First-principles data

Au4Zn3In (P4/mmm), neutral Zn vacancy (site 1 of 3), 32-atom cell by MS-B86bl (remark: doubtful) → DOS within ~0.4 eV of E_F 0.274 states/eV per atom